Q: What does Boltzmann equation in r2SCAN give for ScSbO4 (Pnc2)?
A: The fraction of the phonon thermal conductivity carried by interband tunneling at 300 K (r2SCAN BTE) is 1.58 %, the highest-to-lowest directional ratio of lattice thermal conductivity κ_l at 300 K obtained by solving the BTE with r2SCAN force constants is 1.11, the lowest directional κ_L at 300 K (r2SCAN, phonon BTE) is 17.66 W/(m K), the ⟨Γ/ω⟩ (phonon BTE, r2SCAN, 300 K) is 0.93 % and the BTE-calculated mean phonon thermal conductivity κ_ph at 300 K using the r²SCAN functional is 18.82 W/(m K).

Task: estimate the Boltzmann equation in r2SCAN result for MoLiO2 (P-1).
Answer: fraction of the phonon thermal conductivity carried by interband tunneling at 300 K (r2SCAN BTE) 6.75 %, highest-to-lowest directional ratio of lattice thermal conductivity κ_l at 300 K obtained by solving the BTE with r2SCAN force constants 2.91, lowest directional κ_L at 300 K (r2SCAN, phonon BTE) 4.11 W/(m K), ⟨Γ/ω⟩ (phonon BTE, r2SCAN, 300 K) 3.30 % and BTE-calculated mean phonon thermal conductivity κ_ph at 300 K using the r²SCAN functional 8.51 W/(m K)

Task: estimate the Boltzmann equation in r2SCAN+rVV10 result for LiGa3SnP4 (R3m).
Answer: fraction of the phonon thermal conductivity carried by interband tunneling at 300 K (r2SCAN BTE) 2.05 %, κ_lat anisotropy (most conductive over least conductive direction) at T = 300 K in r2SCAN with a dispersion correction 5.3, minimum over directions of the lattice thermal conductivity (LTC) at 300 K using r²SCAN with a dispersion correction 4.13 W/(m K), average frequency-normalised phonon broadening at 300 K from r2SCAN including dispersion interactions 1.0 % and BTE-calculated mean phonon thermal conductivity κ_ph at 300 K using the r²SCAN functional 15.97 W/(m K)

Q: What does Boltzmann equation in r2SCAN give for Pt4SrAs6 (C2/c)?
A: The fraction of the phonon thermal conductivity carried by interband tunneling at 300 K (r2SCAN BTE) is 1.30 %, the highest-to-lowest directional ratio of lattice thermal conductivity κ_l at 300 K obtained by solving the BTE with r2SCAN force constants is 1.19, the lowest directional κ_L at 300 K (r2SCAN, phonon BTE) is 8.45 W/(m K), the ⟨Γ/ω⟩ (phonon BTE, r2SCAN, 300 K) is 0.44 % and the BTE-calculated mean phonon thermal conductivity κ_ph at 300 K using the r²SCAN functional is 9.18 W/(m K).

Task: estimate the Boltzmann equation in r2SCAN result for WSc2O6 (P4_2/mnm).
Answer: fraction of the phonon thermal conductivity carried by interband tunneling at 300 K (r2SCAN BTE) 6.16 %, highest-to-lowest directional ratio of lattice thermal conductivity κ_l at 300 K obtained by solving the BTE with r2SCAN force constants 1.09, lowest directional κ_L at 300 K (r2SCAN, phonon BTE) 9.58 W/(m K), ⟨Γ/ω⟩ (phonon BTE, r2SCAN, 300 K) 2.29 % and average lattice thermal conductivity at 300 K (r2SCAN) 10.1 W/(m K)

Task: estimate the Boltzmann equation in r2SCAN+rVV10 result for Sn3RbSb3 (P3m1).
Answer: fraction of the phonon thermal conductivity carried by interband tunneling at 300 K (r2SCAN BTE) 6.55 % and ⟨Γ/ω⟩ (phonon BTE, r2SCAN, 300 K) 2.19 %

Q: What does Boltzmann equation in r2SCAN give for chalcopyrite SnBeAs2?
A: The fraction of the phonon thermal conductivity carried by interband tunneling at 300 K (r2SCAN BTE) is 0.41 %, the highest-to-lowest directional ratio of lattice thermal conductivity κ_l at 300 K obtained by solving the BTE with r2SCAN force constants is 1.11, the lowest directional κ_L at 300 K (r2SCAN, phonon BTE) is 24.04 W/(m K), the ⟨Γ/ω⟩ (phonon BTE, r2SCAN, 300 K) is 0.27 % and the BTE-calculated mean phonon thermal conductivity κ_ph at 300 K using the r²SCAN functional is 25.80 W/(m K).

Q: What does Boltzmann equation in r2SCAN give for MnCrV2Si (P2_12_12_1)?
A: The fraction of the phonon thermal conductivity carried by interband tunneling at 300 K (r2SCAN BTE) is 5.00 % and the ⟨Γ/ω⟩ (phonon BTE, r2SCAN, 300 K) is 0.90 %.

Q: What does Boltzmann equation in r2SCAN give for BiZn2Sb3 (P2_1/c)?
A: The fraction of the phonon thermal conductivity carried by interband tunneling at 300 K (r2SCAN BTE) is 1.59 %, the highest-to-lowest directional ratio of lattice thermal conductivity κ_l at 300 K obtained by solving the BTE with r2SCAN force constants is 1.51, the lowest directional κ_L at 300 K (r2SCAN, phonon BTE) is 4.20 W/(m K), the ⟨Γ/ω⟩ (phonon BTE, r2SCAN, 300 K) is 1.13 % and the BTE-calculated mean phonon thermal conductivity κ_ph at 300 K using the r²SCAN functional is 4.92 W/(m K).

Task: estimate the Boltzmann equation in r2SCAN result for δ-WO3.
Answer: fraction of the phonon thermal conductivity carried by interband tunneling at 300 K (r2SCAN BTE) 11.52 %, highest-to-lowest directional ratio of lattice thermal conductivity κ_l at 300 K obtained by solving the BTE with r2SCAN force constants 1.61, lowest directional κ_L at 300 K (r2SCAN, phonon BTE) 5.43 W/(m K), ⟨Γ/ω⟩ (phonon BTE, r2SCAN, 300 K) 1.79 % and average lattice thermal conductivity at 300 K (r2SCAN) 6.9 W/(m K)

Task: estimate the Boltzmann equation in r2SCAN result for LuHO (Pnma).
Answer: fraction of the phonon thermal conductivity carried by interband tunneling at 300 K (r2SCAN BTE) 2.00 %, highest-to-lowest directional ratio of lattice thermal conductivity κ_l at 300 K obtained by solving the BTE with r2SCAN force constants 1.19, lowest directional κ_L at 300 K (r2SCAN, phonon BTE) 11.39 W/(m K), ⟨Γ/ω⟩ (phonon BTE, r2SCAN, 300 K) 1.80 %, BTE-calculated mean phonon thermal conductivity κ_ph at 300 K using the r²SCAN functional 12.61 W/(m K) and r²SCAN κ_l,avg at T = 300 K and grain size d = 20 nm 4.2 W/(m K)

Task: estimate the Boltzmann equation in r2SCAN result for cubic ScN.
Answer: fraction of the phonon thermal conductivity carried by interband tunneling at 300 K (r2SCAN BTE) 0.46 %, highest-to-lowest directional ratio of lattice thermal conductivity κ_l at 300 K obtained by solving the BTE with r2SCAN force constants 1.00, lowest directional κ_L at 300 K (r2SCAN, phonon BTE) 39.35 W/(m K), ⟨Γ/ω⟩ (phonon BTE, r2SCAN, 300 K) 1.26 % and BTE-calculated mean phonon thermal conductivity κ_ph at 300 K using the r²SCAN functional 39.35 W/(m K)
Experimentally, it has a thermal conductivity of 27.9 W/(m K) (cubic).

Task: estimate the Boltzmann equation in r2SCAN result for Cu2SiO3 (Cmc2_1).
Answer: fraction of the phonon thermal conductivity carried by interband tunneling at 300 K (r2SCAN BTE) 9.52 %, highest-to-lowest directional ratio of lattice thermal conductivity κ_l at 300 K obtained by solving the BTE with r2SCAN force constants 1.67, lowest directional κ_L at 300 K (r2SCAN, phonon BTE) 2.83 W/(m K), average frequency-normalised phonon broadening at 300 K at the r2SCAN level 2.8 % and BTE-calculated mean phonon thermal conductivity κ_ph at 300 K using the r²SCAN functional 3.72 W/(m K)

Task: estimate the Boltzmann equation in r2SCAN result for BeLi2SiO4 (P2_1/c).
Answer: fraction of the phonon thermal conductivity carried by interband tunneling at 300 K (r2SCAN BTE) 6.25 %, highest-to-lowest directional ratio of lattice thermal conductivity κ_l at 300 K obtained by solving the BTE with r2SCAN force constants 1.11, lowest directional κ_L at 300 K (r2SCAN, phonon BTE) 12.41 W/(m K), ⟨Γ/ω⟩ (phonon BTE, r2SCAN, 300 K) 1.86 % and average lattice thermal conductivity at 300 K (r2SCAN) 13.0 W/(m K)

Q: What does Boltzmann equation in r2SCAN give for Sm3Li3Te2O12 (Ia-3d)?
A: The fraction of the phonon thermal conductivity carried by interband tunneling at 300 K (r2SCAN BTE) is 11.97 %, the highest-to-lowest directional ratio of lattice thermal conductivity κ_l at 300 K obtained by solving the BTE with r2SCAN force constants is 1.00, the lowest directional κ_L at 300 K (r2SCAN, phonon BTE) is 6.30 W/(m K), the ⟨Γ/ω⟩ (phonon BTE, r2SCAN, 300 K) is 1.57 % and the average lattice thermal conductivity at 300 K (r2SCAN) is 6.3 W/(m K).

Q: What does Boltzmann equation in r2SCAN give for Al2SeO6 (P321)?
A: The fraction of the phonon thermal conductivity carried by interband tunneling at 300 K (r2SCAN BTE) is 4.11 %, the highest-to-lowest directional ratio of lattice thermal conductivity κ_l at 300 K obtained by solving the BTE with r2SCAN force constants is 1.09, the lowest directional κ_L at 300 K (r2SCAN, phonon BTE) is 17.72 W/(m K), the ⟨Γ/ω⟩ (phonon BTE, r2SCAN, 300 K) is 0.72 %, the BTE-calculated mean phonon thermal conductivity κ_ph at 300 K using the r²SCAN functional is 18.24 W/(m K) and the r²SCAN κ_l,avg at T = 300 K and grain size d = 20 nm is 5.5 W/(m K).